Computed values

HSE06 run on zinc-blende aluminium arsenide in F-43m, Ti dopant on an Al site (Ti_Al), net spin 1 μB at charge 0 and 2 μB at charge -1 (remark: such values missed their lab check) finished: PL FWHM (0 K, electron capture, initial charge 0) = 0.15 eV, emission FWHM at 0 K for hole capture in charge state -1 = 0.15 eV
transition-state theory on r2SCAN+rVV10 run on amorphous SiO2 with an areal fluorine density of 4.1 atoms/nm², etch step (*O)SiF3 + *Si-F → *O-*Si + SiF4(g) (SiF4 leaving, with a neighbour's F; once the site has reacted with 2 HF), at the Si that starts bonded to F at 1.56, F at 1.57, F at 1.57 and O at 1.60 Å, whose 1.60 Å bond breaks, 1.45 nm² cell (remark: this method missed its lab check on barriers; one patch of a glass that a learned potential made; one site of one small amorphous model; the surface is metastable, as it has a lower form) finished: log₁₀ k at 25 °C (barrier crossing, k in s⁻¹) = -45.5, log₁₀ k at 250 °C (barrier crossing, k in s⁻¹) = -21.2, log₁₀ k at 600 °C (barrier crossing, k in s⁻¹) = -8.2
TASK on r2SCAN geometries run on Al_Zn-doped Zn2SnO4 (P4122) at 12.5% site fraction, 3.1×10²¹ Al/cm³, periodic array of neutral dopants, site beside 6 O, at the undoped r2SCAN lattice, no spin-orbit coupling (remark: not checked against measurements) finished: conduction-band shift ΔEc relative to the undoped crystal, aligned at the host cores = -0.252 eV, Bloch spectral weight of the CB edge = 99 %, atom-projected weight of Al at the conduction band edge EC = 1.7 %
r2SCAN+rVV10 run on a shorted capacitor of polar (Pca21) ZrO2 (001) between W(110) electrodes, 8 cation planes thick, bcc W strained to fit the film, abrupt single-domain model, polarization counted from cubic fluorite, with 1/2 O added for each outermost cation at its top interface, polarized toward the top interface, planes counted from the interface that the polarization points away from (remark: not checked against measurements) finished: layer-averaged cation Bader charge (cation layer 7) = 2.67 e, layer-averaged cation Bader charge (cation layer 8) = 2.43 e
HSE06 on r2SCAN geometries run on amorphous In-Ga-Zn oxide (In:Ga:Zn = 1:3:2), Ga atom (bonded to 5 O at 1.87 to 2.02 Å), defect-free, quenched sample 8 (remark: such values missed their lab check; a learned potential made the glass) finished: ⁷¹Ga C_Q = 10.2 MHz
HSE06 (relaxed in HSE06) run on Cl on O's site in amorphous Ga-Zn oxide (Ga:Zn = 1:1), at an O site originally bonded to Ga at 1.83 Å, Ga at 1.88 Å, Zn at 1.99 Å (remark: a learned potential made the glass; not checked against measurements; one site in one model; includes a lasting rearrangement of the glass) finished: Fermi level, counted upwards from the conduction band minimum, at which the ion takes two electrons and parts into a neutral O vacancy and a distant ion (charge +1) = 0.41 eV
optB88-vdW//rev-vdW-DF2 run on reaction Cu(Me-amd)* → Cu(CH3NC(CH3)NCH2)* + H* on Al-terminated θ-CuAl2(001) precovered with 2.2 Me-amd per nm², 1.83 nm² cell, Me-amd: N,N'-dimethylacetamidinate (remark: the same calculation in rev-vdW-DF2 missed its lab check on clean surfaces' barriers; the layer has a lower arrangement that the search missed; the surface itself rearranges; the layer rearranges into a higher form than its reference, and a lower one may exist; any barrier to entering the layer is left out) finished: apparent activation barrier, referenced to the gas-phase reactant = -2.45 eV
r2SCAN run on PtSi in Pnma, MnP-type structure, axes b < a < c, in tension along [010], other stresses relaxed (remark: in r2SCAN the structure is unstable, or nearly so, even before it's strained) finished: elastic strain energy per atom under a tensile strain of 15% = 155.1 meV per atom, elastic strain energy per atom under a tensile strain of 16.2% = 175.5 meV per atom, elastic strain energy per atom under a tensile strain of 17.5% = 194.7 meV per atom
DD-PBE0 on HSE06 geometries run on rutile germanium(IV) oxide in P4_2/mnm, complex of an Al dopant on a Ge site and a Ga dopant on a Ge site (Al_Ge–Ga_Ge), charge -1, spin 1/2, about Cs symmetry, nucleus: O with 3 Ge at 1.89 to 1.90 Å, 2.64 Å from the atom with the most spin, mean of 2 alike finished: isotropic ¹⁷O hyperfine constant A_iso = -3.74 MHz, anisotropic ¹⁷O hyperfine coupling constant b (A∥ = a + 2b) = -4.79 MHz, nuclear quadrupole coupling constant of ¹⁷O = 7.74 MHz, Voronoi spin population of the atom = 0.024 electrons
r2SCAN+rVV10 run on amorphous InGaZnO4 surface model (OH coverage = 6.9 nm⁻²), band of the O-H stretch of OH bonded to Ga (one mode per cell) at the reacting site after the step O-H* + O-AlMe2* → (O)2AlMe* + CH4 (earlier: AlMe3 monomer binds at O-H and loses Me as CH4), 1.2 nm² cell (remark: not checked against measurements; one small patch, and a learned potential made the glass; noisy force constants; the product may have lower forms) finished: IIR per cell (E ⊥ surface) = 8.6 km/mol
r2SCAN+rVV10 run on an O vacancy near the interface of SiO2 on the polar faces of Al0.25Ga0.75N, 5.9 Å into the amorphous SiO2 from interface 1, the metal face, (0001), of Al0.25Ga0.75N against SiO2, total charge 0, reaction: among the atoms of Si-Si + a free H atom, a step that forms Si-H (remark: one path at one site in one model; a more direct path may be much lower; a doubtful saddle; no saddle lies above both ends; not checked against measurements) finished: reverse barrier = 3.07 eV
LDA run on m-phase HfO2 (P21/c) containing calcium at 3.12% and molybdenum at 3.12% of all cations, stress-free, one quasi-random Hf30CaMoO64 cell finished: average low-frequency dielectric constant at constant strain = 18.2, smallest principal component of the clamped static dielectric tensor = 14.8, intermediate principal value of the clamped static dielectric tensor = 19.0, largest principal static dielectric constant at fixed strain = 20.9
G0W0@ωB97X-D3(BJ)//ωB97X-D3(BJ) run on gaseous AlF3(PMe3), name: trifluoro(trimethylphosphine)aluminium (remark: not checked against measurements) finished: negative of the energy of occupied level 14 relative to vacuum, counted from the highest, degenerate levels grouped = 23.7 eV, negative of the energy of occupied level 15 relative to vacuum, counted from the highest, degenerate levels grouped = 25.6 eV, negative of the energy of occupied level 16 relative to vacuum, counted from the highest, degenerate levels grouped = 35.1 eV
r2SCAN run on cubic elemental tantalum in Im-3m, in shear on (123) along [-1-11], other stresses relaxed finished: modulus of rigidity at low strain = 57 GPa
PBEsol at r2SCAN's lattice run on 4H-SiC in P63mc, Mg on Si's site, 4H polytype, charge +1, C3v symmetry, local vibrational mode: the 2nd highest of 3, mostly of atoms other than the defect's Mg, degenerate, in a phonon gap (remark: its lab check passed, but had no case like this) finished: ν_harm = 638 1/cm
PBE0-D3(BJ)/SMD//B3LYP-D4 run on HF2⁻-mediated Si–Ge bond breaking with NH4⁺ participation in the SiGe model compound SiH(GeH3)(OH)-GeH3 in water, 3 further explicit waters, etchant at 1 mol/L, its parts already together, associative path (remark: this method missed its lab check; ωB97M-V's barriers for Ge and SiGe are far above those from measured etch rates) finished: effective activation Gibbs energy at 25 °C (maximum rise above the lowest preceding minimum, reactants included) = 59.2 kJ mol⁻¹, lg(k/s⁻¹) per bond from Eyring theory at 25 °C and c(preassociated etchant) = 1 mol/L = 2.4
r2SCAN+rVV10 run on polar orthorhombic ZrO2 with Sn substituting for 6.25% of the cations, (001) film at 0% biaxial strain, one quasi-random Zr30Sn2O64 cell, uniform polarization reversal through the tetragonal structure (remark: this method missed its lab check; real films switch at far lower fields) finished: forward-switching intrinsic Ec, from the steepest gradient of the energy–polarization path = 9.0 MV/cm, intrinsic coercive field from the maximum slope of the switching path, backward = 11.2 MV/cm
r2SCAN run on rhombohedral perovskite lanthanum aluminium oxide, complex of a Ca dopant on a La site and the O vacancy (Ca_La–V_O), charge +1, atom: O with 2 Al at 1.85 to 1.95 Å, 3 La at 2.63 to 2.82 Å and 1 Ca at 2.65 Å, 2.5 Å from the defect finished: ground-state Bader charge of O = -1.58 e, shift in the QTAIM atomic charge of O from its value in the defect-free crystal = -0.03 e
HSE06 at r2SCAN's lattice run on beta-gallium sesquioxide, complex of a Mg dopant on a Ga site and a S dopant on an O site (Mg_Ga–S_O), charge +3, at a 6-fold site of Ga and a 3-fold site of O, C1 symmetry finished: average S–O bond length over 2 bonds to the defect S = 1.587 Å
rev-vdW-DF2 run on hydroxylated monoclinic HfO2(-111) with terminal and bridging OH densities of 2.3 and 2.3 nm⁻² respectively, band of the skeletal bend at CH bonded to two C and Ru (mixed with the antisymmetric Ru-C stretch of CH bonded to two C and Ru; one mode per cell) at the reacting site after the step O-H* + Ru(EtCp)(dmpd) → O-Ru(EtCp)* + Hdmpd (dmpd = 2,4-dimethylpentadienyl), 1.3 nm² cell (remark: not checked against measurements; the product may have lower forms) finished: IIR per cell (E ⊥ surface) = 6.1 km/mol
r2SCAN run on HfZrO4 in Pc, Sr on Hf's site next to W on Hf's site, polar orthorhombic phase, Hf and Zr in alternate (001) planes, charge 0, atom: Sr with 8 O at 2.26 to 3.07 Å, part of the defect finished: ground-state Bader charge of Sr = 1.59 e
HSE06 on r2SCAN geometries run on amorphous phase of In-Ga-Zn-O with 1:2:1 cation stoichiometry, O atom (bonded to 1 In and 2 Ga at 1.83 to 2.17 Å) (the higher in coupling of 2 such), defect-free, quenched sample 5 (remark: such values missed their lab check; a learned potential made the glass) finished: NQCC C_Q for ¹⁷O = 5.77 MHz
r2SCAN run on an O vacancy near the interface of amorphous SiO2 on amorphous InGaZnO4 (model 2), 1.7 Å into the amorphous SiO2 from interface 1 (remark: one site in one model; includes a wider rearrangement of the stack; the same calculation in HSE06 missed its lab check) finished: (+2/0) charge transition level above the VBM of amorphous InGaZnO4 = 1.47 eV
LAK on r2SCAN geometries run on amorphous InZnO_x (In/Zn = 5/1), O atom (bonded to 3 In; to 4 In without the defect; 2.79 Å from the defect) at an O vacancy holding one H (charge +1; as H on metal; the missing O was bonded to 4 In; nearest metals In at 2.0 Å, In at 2.3 Å, In at 2.5 Å, In at 2.9 Å and Zn at 3.4 Å) (remark: such values missed their lab check; a learned potential made the glass; the sign means little, as η is near 1) finished: NQCC C_Q for ¹⁷O = 3.83 MHz
rev-vdW-DF2 with spin-orbit coupling run on a 6-layer stack of MoS2 in AbA BcB CaC AbA CaC BcB stacking, sites lettered from the bottom, anions in capitals (remark: not checked against measurements) finished: contribution of layer 6 from the bottom to the valence band maximum = 3 %, energy of the conduction band bottom at 0.56 of the Γ-to-K line with the top-side vacuum level set to zero = -4.569 eV, layer 1 contribution to the CBM (layers counted from the bottom) = 26 %, layer 2 contribution to the CBM (layers counted from the bottom) = 36 %, layer 3 contribution to the CBM (layers counted from the bottom) = 22 %, layer 4 contribution to the CBM (layers counted from the bottom) = 9 %
HSE06 on r2SCAN geometries run on amorphous GaZnO_x (Ga/Zn = 1/5), Zn atom (bonded to 4 O at 1.92 to 1.98 Å), defect-free, quenched sample 7 (remark: such values missed their lab check; a learned potential made the glass) finished: ⁶⁷Zn quadrupole coupling constant (C_Q) = -16.4 MHz
HSE06 run on N-on-O substitutional defect near the amorphous Al2O3/amorphous InGaZn4O7 heterointerface, 1.0 Å into the amorphous InGaZn4O7 from interface 1, at a site bonded to 1 Al + 2 Ga + 1 Zn (remark: one site in one model) finished: total spin magnetisation in charge state +5 = 0.00 μB, length of the shortest bond formed by the N atom, with O, charge state +5 = 1.207 Å, IAO charge on the nitrogen atom (q = +5) = 0.38 e
r2SCAN + a Boltzmann size-effect model run on orthorhombic HfAu3 in Pmmn, (001) top surface, current along [100], single crystal with fully diffuse surfaces, with the a axis shorter than b (remark: not checked against measurements; its bulk resistivity comes from a calculation that missed its lab check) finished: thin-film resistivity at 295 K and 5 nm thickness = 29.6 μΩ-cm, thin-film resistivity at 295 K and 10 nm thickness = 25.9 μΩ-cm, thin-film resistivity at 295 K and 20 nm thickness = 23.8 μΩ-cm
optB88-vdW//rev-vdW-DF2 run on the reaction SiN(CH3)2* + H* → HN(CH3)2* + Si* on Sc/Si-terminated ScSi(010) (axes c < a < b) (remark: the same calculation in rev-vdW-DF2 missed its lab check; a lower path, on which other bonds change too, may exist) finished: E_act vs. separately adsorbed reactants = 1.95 eV
binary-encounter-Bethe (BEB) theory on G0W0 levels//ωB97X-D3(BJ) run on gaseous IF7, name: iodine heptafluoride (remark: not checked against measurements) finished: electron-impact total ionization cross section (TICS) at 200 eV = 10.7 Å², electron-impact total ionization cross section (TICS) at 500 eV = 7.18 Å², electron-impact total ionization cross section (TICS) at 1000 eV = 4.60 Å²
r2SCAN on r2SCAN+rVV10 geometries run on wurtzite ZnO(10-10) face after fluorination to 11.9 F atoms per nm², surface Zn atom (bonded to O and 2 F, and to N of the adsorbate; 0.2 Å below the adsorbate-free surface's top heavy atom) beside intact adsorbed SiMe2(NMe2)2, coverage 0.75 per nm² (remark: the surface is metastable, as it has a lower form; a bond of the surface opens) finished: ground-state Bader charge of Zn = 1.36 e, Zn Bader charge (core-hole state, incl. hole charge) = 1.92 e
rev-vdW-DF2 with HSE06 band edges run on Ga7AlAs8 in F-43m, Hf on Ga's site, an ordered alloy, on the 24g site with 4 As neighbours at a mean 2.46 Å, with the pure elements as reservoirs (remark: not checked against measurements) finished: midgap formation energy = 0.79 eV, stable charge state q at midgap EF = 1 e